When the (110) surface of Pt5Ni4 in I4/mmm (5.7 Å film) is calculated with MEAM (force field), the specific surface energy is 2.09 J/m^2.
When a (110)-oriented surface of Al2CuIr in Cmme (6.4 Å thick film) is calculated with DFT (r2SCAN), the specific surface energy is 1.78 J/m^2.
When a (0001)-oriented surface of Al4NiRh2 in R-3m (13.3 Å thick film) is calculated with DFT (PBEsol), the specific surface energy is 1.64 J/m^2.
We ran DFT (LDA) on a (110)-oriented surface of Pt4Rh in I4/m (13.1 Å thick film) (remark: doubtful: it includes the strain energy of another functional's geometry) and found that its specific surface energy is 2.85 J/m^2.
We ran hybrid DFT (HSE06) on a (100)-oriented surface of Sn2RhLa in Cmcm (6.8 Å thick film) (remark: doubtful: it includes the strain energy of another functional's geometry) and found that its specific surface energy is 1.16 J/m^2.
We ran DFT (r2SCAN) on the (100) surface of KNaCdSnS4 in I-4 (13.9 Å film) and found that its specific surface energy is 0.33 J/m^2.
We ran SCAN+rVV10 on a (10-10)-oriented surface of Zr3C2N in P-3m1 (11.4 Å thick film) (remark: doubtful: it includes the strain energy of another functional's geometry) and found that its specific surface energy is 4.02 J/m^2.
When a (110)-oriented surface of CuRuYLa in F-43m (4.9 Å thick film) is calculated with WC (remark: doubtful: it includes the strain energy of another functional's geometry), the specific surface energy is 1.05 J/m^2.
When the (010) surface of AuAg5Zn6 in Cmmm (19.7 Å film) is calculated with r2SCAN+D3(BJ) (remark: doubtful: it includes the strain energy of another functional's geometry), the specific surface energy is 1.36 J/m^2.
We ran HISS on the (10-11) surface of Ir2Cu3 in R-3m (9.2 Å film) (remark: doubtful: it includes the strain energy of another functional's geometry) and found that its specific surface energy is 2.33 J/m^2.
When a (10-11)-oriented surface of Y2Se3 in R-3c (8.8 Å thick film) is calculated with r2SCAN+rVV10 (remark: doubtful: it includes the strain energy of another functional's geometry), the specific surface energy is 0.42 J/m^2.
We ran DFT (r2SCAN) on a (100)-oriented surface of ScYSb2 in Pmmn (8.4 Å thick film) and found that its specific surface energy is 1.11 J/m^2.